First-principles data

When the oxidation of the Si-Si bond in the silicon cluster model SiH2(OH)-SiH3 by H2SO5 in aqueous solution (1 mol dm⁻³ preassociated etchant, 3 further water molecules treated explicitly, oxidation in more than one elementary step) is calculated with r2SCAN-D4/SMD//B3LYP-D4 (remark: this method missed its lab check), the Gibbs free energy barrier at 25 °C (largest rise from the reactants or any preceding minimum) is 53.4 kJ/mol and the log10(k_Eyring/s⁻¹) per bond at 25 °C with 1 mol/L pre-associated etchant is 3.4.
We ran DLPNO-CCSD(T)/CBS//B3LYP-D4 plus ωB97M-V/SMD solvation on the aqueous cleavage of the Si-O bond of Si(NH2)(OH)2-OSiH3 (a cluster model of silicon oxynitride) by HO2⁻ (keeping its O-O bond) (3 additional explicit water molecules, 1 M etchant, associative pathway, not the lowest path found) (remark: this method missed its lab check) and found that its Gibbs free energy barrier at 25 °C (largest rise from the reactants or any preceding minimum) is 53.7 kJ/mol.
We ran DLPNO-CCSD(T)/CBS//B3LYP-D4 plus ωB97M-V/SMD solvation on Si-C bond scission in Si(OH)F2-CH3 (low-k SiCOH cluster model) by aqueous F⁻ in the presence of NH4⁺ (1 M pre-complexed etchant, +3 explicit H2O, associative route, alternative to the lowest route found) (remark: this method missed its lab check) and found that its Gibbs free energy barrier at 25 °C (largest rise from the reactants or any preceding minimum) is 162.8 kJ/mol.
When the aqueous WO2(OH)-OWO2OH + HF2⁻ reaction (W–O cleavage, WO3 cluster model) (microsolvated by 3 additional H2O, etchant at 1 M, associative route (new group binds the metal first), not the lowest identified) is calculated with ωB97M-V/C-PCM//B3LYP-D4 (remark: this method missed its lab check; the metal has fewer neighbors than in many solids, so may react far more easily than its film; the metal may hold too few waters; ωB97M-V's barriers on metals are below measured ones; forms with a further bridge, which can be much lower, were left out), the Gibbs free energy barrier at 25 °C (largest rise from the reactants or any preceding minimum) is 71.5 kJ/mol.
We ran PBE0-D3(BJ)/SMD//B3LYP-D4 on HF-induced splitting of TaO(OH)2-OTaO(OH)2 (Ta2O5 model cluster) at its Ta–O bond under aqueous conditions (microsolvated by 6 extra waters, 1 mol/L etchant, metal binds the entering ligand first) (remark: this method missed its lab check; the metal has fewer neighbors than in many solids, so may react far more easily than its film; the metal may hold too few waters; ωB97M-V's barriers on metals are below measured ones; forms with a further bridge, which can be much lower, were left out) and found that its Gibbs free energy barrier at 25 °C (largest rise from the reactants or any preceding minimum) is 57.1 kJ/mol and its lg(k/s⁻¹) per bond from Eyring theory at 25 °C and c(etchant) = 1 mol/L is 2.8.
When the aqueous cleavage of the Ge-Ge bond of GeH(GeH3)2-GeH3 (a cluster model of germanium) by F⁻ with NH4⁺ (3 further explicit waters, etchant at 1 mol/L, its parts already together, an alternative to the lowest path found, direct path with no adduct) is calculated with ωB97M-V/SMD//B3LYP-D4 (remark: this method missed its lab check; a structure keeps a stray imaginary mode; ωB97M-V's barriers for Ge and SiGe are far above those from measured etch rates), the Gibbs free energy barrier at 25 °C (largest rise from the reactants or any preceding minimum) is 162.3 kJ/mol.
We ran LC-ωPBE-D3(BJ)/SMD//B3LYP-D4 on the aqueous cleavage of the Si-O bond of SiH(GeH3)2-OH (a cluster model of SiGe) by HF2⁻ (3 further explicit waters, etchant at 1 mol/L, associative path) (remark: this method missed its lab check) and found that its Gibbs free energy barrier at 25 °C (largest rise from the reactants or any preceding minimum) is 62.3 kJ/mol and its lg(k/s⁻¹) per bond from Eyring theory at 25 °C and c(etchant) = 1 mol/L is 1.9.
When the aqueous reaction in which F⁻ breaks the Ge-Ge bond of the Ge model cluster GeH2(GeH3)-GeH3 (4 more waters included explicitly, 1 mol dm⁻³ etchant, proceeds directly with no adduct) is calculated with PBE0-D3(BJ)/SMD//B3LYP-D4 (remark: this method missed its lab check; ωB97M-V's barriers for Ge and SiGe are far above those from measured etch rates), the Gibbs free energy barrier at 25 °C (largest rise from the reactants or any preceding minimum) is 159.4 kJ/mol and the lg(k/s⁻¹) per bond from Eyring theory at 25 °C and c(etchant) = 1 mol/L is -15.1.
We ran PBE0-D3(BJ)/SMD//B3LYP-D4 on Si-H oxidation of SiH3-H by ClO⁻(aq) (extra explicit H2O: 3, etchant: 1 M, path: alternative to the lowest found, mechanism: one-step oxidation) (remark: this method missed its lab check; only the oxidant's O transfer was searched, and its Cl transfer may be much faster) and found that its Gibbs free energy barrier at 25 °C (largest rise from the reactants or any preceding minimum) is 78.8 kJ/mol.
We ran PBE0-D3(BJ)/SMD//B3LYP-D4 on aqueous-phase H3PO4 attack cleaving the Hf–N linkage of the Hf(OH)3-NHHf(OH)3 cluster representing an oxidized hafnium nitride surface (microsolvated by 3 extra waters, 1 mol/L etchant, metal binds the entering ligand first) (remark: this method missed its lab check; another path, with a much lower barrier, may be taken instead; rough, as its top isn't a saddle; the metal has fewer neighbors than in many solids, so may react far more easily than its film; the metal may hold too few waters; ωB97M-V's barriers on metals are below measured ones; forms with a further bridge, which can be much lower, were left out) and found that its Gibbs free energy barrier at 25 °C (largest rise from the reactants or any preceding minimum) is 58.0 kJ/mol and its lg(k/s⁻¹) per bond from Eyring theory at 25 °C and c(etchant) = 1 mol/L is 2.6.
We ran LC-ωPBE-D3(BJ)/SMD//B3LYP-D4 on Cl⁻-mediated splitting of Ti(OH)3-OTi(OH)3 (TiO2 model cluster) at its Ti–O bond under aqueous conditions (microsolvated by 3 extra waters, 1 mol/L etchant, metal binds the entering ligand first) (remark: this method missed its lab check; the metal has fewer neighbors than in many solids, so may react far more easily than its film; the metal may hold too few waters; ωB97M-V's barriers on metals are below measured ones; forms with a further bridge, which can be much lower, were left out) and found that its Gibbs free energy barrier at 25 °C (largest rise from the reactants or any preceding minimum) is 46.7 kJ/mol and its lg(k/s⁻¹) per bond from Eyring theory at 25 °C and c(etchant) = 1 mol/L is 4.6.
We ran ωB97M-V/SMD//B3LYP-D4 on the oxalic-acid wet-etch step cleaving the Al-N bond of Al(OH)2(H2O)-NHAl(OH)2(H2O), a cluster representing AlN, in water (microsolvated by 3 extra waters, 1 mol/L etchant, metal binds the entering ligand first) (remark: this method missed its lab check; the metal has fewer neighbors than in many solids, so may react far more easily than its film; the metal may hold too few waters; ωB97M-V's barriers on metals are below measured ones; forms with a further bridge, which can be much lower, were left out) and found that its Gibbs free energy barrier at 25 °C (largest rise from the reactants or any preceding minimum) is 72.4 kJ/mol and its lg(k/s⁻¹) per bond from Eyring theory at 25 °C and c(etchant) = 1 mol/L is 0.1.
We ran PBE0-D3(BJ)/SMD//B3LYP-D4 on the aqueous cleavage of the Ge-N bond of GeF3-NHGe(OH)3 (a cluster model of the oxidised surface of a nitride of Ge) by HF (3 further explicit waters, etchant at 1 mol/L, an alternative to the lowest path found, associative path) (remark: this method missed its lab check) and found that its Gibbs free energy barrier at 25 °C (largest rise from the reactants or any preceding minimum) is 51.3 kJ/mol.
We ran PBE0-D3(BJ)/SMD//B3LYP-D4 on the Si-Si bond rupture of SiH2-Si under attack by F⁻ (with NH4⁺) in aqueous solution, on an edge of a ten-atom cage of silicon with H caps, as on a (100) face (cluster model) (extra explicit H2O: 3, etchant: 1 mol/L, preassociated, mechanism: associative) (remark: this method missed its lab check) and found that its Gibbs free energy barrier at 25 °C (largest rise from the reactants or any preceding minimum) is 104.5 kJ/mol and its log10(k_Eyring/s⁻¹) per bond at 25 °C with 1 mol/L pre-associated etchant is -5.5.
We ran r2SCAN-D4/SMD//B3LYP-D4 on the Al-N hydrolysis step in acidic wet etching of AlN (modeled by the AlCl2(H2O)-NH2 cluster) with aqueous H3O⁺ (hydrolysis reaction, 3 additional explicit waters, etchant concentration 1 mol/L) (remark: this method missed its lab check; the metal has fewer neighbors than in many solids, so may react far more easily than its film; the metal may hold too few waters; ωB97M-V's barriers on metals are below measured ones) and found that its Gibbs free energy barrier at 25 °C (largest rise from the reactants or any preceding minimum) is 57.6 kJ/mol and its lg(k/s⁻¹) per bond from Eyring theory at 25 °C and c(etchant) = 1 mol/L is 2.7.
When the aqueous SiF3-NHSi(CH3)3 + OH⁻ reaction (Si–N cleavage, SiCN cluster model) (microsolvated by 3 extra waters, 1 mol/L etchant, associative route) is calculated with r2SCAN-D4/SMD//B3LYP-D4 (remark: this method missed its lab check; another path, with a much lower barrier, may be taken instead; ωB97M-V's Si-N barriers are far below those from measured etch rates), the Gibbs free energy barrier at 25 °C (largest rise from the reactants or any preceding minimum) is 39.6 kJ/mol and the lg(k/s⁻¹) per bond from Eyring theory at 25 °C and c(etchant) = 1 mol/L is 5.9.
We ran PBE0-D3(BJ)/SMD//B3LYP-D4 on the aqueous cleavage of the Si-O bond of Si(CH3)2-O in the ring Si(CH3)2O(SiH2O)2 (a cluster model of a low-k organosilicate) by HF with H3O⁺ (3 further explicit waters, etchant at 1 mol/L, its parts already together, direct path with no adduct) (remark: this method missed its lab check) and found that its Gibbs free energy barrier at 25 °C (largest rise from the reactants or any preceding minimum) is 88.3 kJ/mol and its log10(k_Eyring/s⁻¹) per bond at 25 °C with 1 mol/L pre-associated etchant is -2.7.
When Si–O bond hydrolysis of SiH2(SiH3)–OH (Si cluster model) in water (competing direct path, no adduct formed, not the lowest path found, 3 extra explicit waters, pure water) is calculated with ωB97M-V/C-PCM//B3LYP-D4 (remark: this method missed its lab check), the Gibbs free energy barrier at 25 °C (largest rise from the reactants or any preceding minimum) is 101.1 kJ/mol.
We ran ωB97M-V/C-PCM//B3LYP-D4 on the aqueous cleavage of the Si-O bond of Si-OH at a corner of the cage Si4O6, whose other corners bear H (a cluster model of SiO2) by F⁻ (3 additional explicit water molecules, 1 M etchant, associative pathway, not the lowest path found) (remark: this method missed its lab check) and found that its Gibbs free energy barrier at 25 °C (largest rise from the reactants or any preceding minimum) is 117.3 kJ/mol.
We ran LC-ωPBE-D3(BJ)/SMD//B3LYP-D4 on aqueous HF attack breaking the Si-O bond of Si(CH2CH2CF3)(OH)2-OSiH3 (cluster model of a low-k dielectric film or a silane monolayer) (microsolvated by 3 extra waters, 1 mol/L etchant, associative route) (remark: this method missed its lab check) and found that its Gibbs free energy barrier at 25 °C (largest rise from the reactants or any preceding minimum) is 66.8 kJ/mol and its lg(k/s⁻¹) per bond from Eyring theory at 25 °C and c(etchant) = 1 mol/L is 1.1.
We ran LC-ωPBE-D3(BJ)/SMD//B3LYP-D4 on aqueous-phase rupture of the Si–O linkage by H2O in titanium silicate modeled as the cluster Si(OH)3-OTi(OH)3 (+3 explicit H2O, pure H2O, associative) (remark: this method missed its lab check; the metal has fewer neighbors than in many solids, so may react far more easily than its film; the metal may hold too few waters; forms with a further bridge, which can be much lower, were left out) and found that its Gibbs free energy barrier at 25 °C (largest rise from the reactants or any preceding minimum) is 60.5 kJ/mol and its log10 of the Eyring rate constant per bond (s⁻¹) in pure water at 25 °C is 2.2.
We ran ωB97M-V/SMD//B3LYP-D4 on the aqueous oxidation of the Si-As bond of SiF3-AsH2 (a cluster model of arsenic-doped silicon) by H2O2 (1 M etchant, +3 explicit H2O, multi-step oxidation) (remark: this method missed its lab check) and found that its Gibbs free energy barrier at 25 °C (largest rise from the reactants or any preceding minimum) is 72.9 kJ/mol, its lg(k/s⁻¹) per bond from Eyring theory at 25 °C and c(etchant) = 1 mol/L is 0.0 and its dilute-limit log k at 25 °C (k = second-order Eyring rate constant per bond in M⁻¹ s⁻¹) is 0.0.
When the Si(NH2)2(OH)-NHSiH3 + HF reaction in water (Si–N bond breaking, silicon nitride cluster model) (2 additional explicit water molecules, 1 M etchant, associative pathway, not the lowest path found) is calculated with r2SCAN-D4/SMD//B3LYP-D4 (remark: this method missed its lab check; ωB97M-V's Si-N barriers are far below those from measured etch rates), the Gibbs free energy barrier at 25 °C (largest rise from the reactants or any preceding minimum) is 69.6 kJ/mol.
When the Ge(GeH3)(OH)2-GeH3 + HF reaction in water (Ge-Ge cleavage, Ge cluster model) (no further explicit solvent waters, etchant at 1 M, direct pathway, no adduct) is calculated with ωB97M-V/SMD//B3LYP-D4 (remark: this method missed its lab check; ωB97M-V's barriers for Ge and SiGe are far above those from measured etch rates), the Gibbs free energy barrier at 25 °C (largest rise from the reactants or any preceding minimum) is 179.4 kJ/mol, the lg(k/s⁻¹) per bond from Eyring theory at 25 °C and c(etchant) = 1 mol/L is -18.6 and the dilute-limit log k at 25 °C (k = second-order Eyring rate constant per bond in M⁻¹ s⁻¹) is -18.0.
We ran ωB97M-V/C-PCM//B3LYP-D4 on Si–C scission (cluster: Si(CH3)(OH)2-CH3, model for: low-k OSG, etchant: aq. HF2⁻) (microsolvated by 3 extra waters, 1 mol/L etchant, associative route) (remark: this method missed its lab check) and found that its Gibbs free energy barrier at 25 °C (largest rise from the reactants or any preceding minimum) is 155.3 kJ/mol and its lg(k/s⁻¹) per bond from Eyring theory at 25 °C and c(etchant) = 1 mol/L is -14.4.
When Si–Si bond cleavage in the SiGe cluster model Si(OH)3-Si(SiH3)(GeH3)2 by F⁻ in aqueous solution (microsolvated by 3 extra waters, 1 mol/L etchant, associative route) is calculated with r2SCAN-D4/SMD//B3LYP-D4 (remark: this method missed its lab check), the Gibbs free energy barrier at 25 °C (largest rise from the reactants or any preceding minimum) is 36.6 kJ/mol and the lg(k/s⁻¹) per bond from Eyring theory at 25 °C and c(etchant) = 1 mol/L is 6.4.
We ran r2SCAN-D4/SMD//B3LYP-D4 on the aqueous cleavage of the Si-O bond of Si-OH at a corner of the cube Si8O12, whose other corners bear H (a cluster model of SiO2) by F⁻ (microsolvated by 3 extra waters, 1 mol/L etchant, associative route) (remark: this method missed its lab check) and found that its Gibbs free energy barrier at 25 °C (largest rise from the reactants or any preceding minimum) is 99.5 kJ/mol and its lg(k/s⁻¹) per bond from Eyring theory at 25 °C and c(etchant) = 1 mol/L is -4.6.
When the aqueous cleavage of the Si-N bond of SiCl(OH)2-NHSiH3 (a cluster model of nitride with leftover Cl) by HF with HCl (extra explicit H2O: 3, etchant: 1 mol/L, preassociated, mechanism: associative) is calculated with r2SCAN-D4/SMD//B3LYP-D4 (remark: this method missed its lab check; ωB97M-V's Si-N barriers are far below those from measured etch rates), the Gibbs free energy barrier at 25 °C (largest rise from the reactants or any preceding minimum) is 41.7 kJ/mol and the log10(k_Eyring/s⁻¹) per bond at 25 °C with 1 mol/L pre-associated etchant is 5.5.
When the reaction of F⁻ with the SiGe oxide cluster model Ge(OH)3-OSiH3 that breaks the Ge–O bond in aqueous solution (without additional explicit water molecules, etchant 1 mol L⁻¹, associative route) is calculated with ωB97M-V/C-PCM//B3LYP-D4 (remark: this method missed its lab check; with so few waters the barrier may be far off), the Gibbs free energy barrier at 25 °C (largest rise from the reactants or any preceding minimum) is 71.1 kJ/mol and the lg(k/s⁻¹) per bond from Eyring theory at 25 °C and c(etchant) = 1 mol/L is 0.3.
We ran LC-ωPBE-D3(BJ)/SMD//B3LYP-D4 on the splitting in aqueous solution, by the F⁻ anion with the NH4⁺ cation, of the Si–N bond in the Si(NHSiH3)2(NH2)-NH2 cluster used to model silicon nitride (1 M pre-complexed etchant, +3 explicit H2O, associative route, alternative to the lowest route found) (remark: this method missed its lab check; ωB97M-V's Si-N barriers are far below those from measured etch rates) and found that its Gibbs free energy barrier at 25 °C (largest rise from the reactants or any preceding minimum) is 43.9 kJ/mol.
We ran LC-ωPBE-D3(BJ)/SMD//B3LYP-D4 on the aqueous oxidation of the Zn-Se bond of Zn(OH)(H2O)2-SeH (a cluster model of ZnSe) by H2O2 (3 further explicit waters, etchant at 1 mol/L, multistep oxidation) (remark: this method missed its lab check; the metal has fewer neighbors than in many solids, so may react far more easily than its film; the metal may hold too few waters; ωB97M-V's barriers on metals are below measured ones) and found that its Gibbs free energy barrier at 25 °C (largest rise from the reactants or any preceding minimum) is 142.3 kJ/mol and its lg(k/s⁻¹) per bond from Eyring theory at 25 °C and c(etchant) = 1 mol/L is -12.1.
We ran PBE0-D3(BJ)/SMD//B3LYP-D4 on the aqueous GeH(OH)2-SiH3 + NH2O⁻ reaction (Ge–Si cleavage, SiGe cluster model) (microsolvated by 3 extra waters, 1 mol/L etchant, associative route) (remark: this method missed its lab check; ωB97M-V's barriers for Ge and SiGe are far above those from measured etch rates) and found that its Gibbs free energy barrier at 25 °C (largest rise from the reactants or any preceding minimum) is 91.8 kJ/mol and its lg(k/s⁻¹) per bond from Eyring theory at 25 °C and c(etchant) = 1 mol/L is -3.3.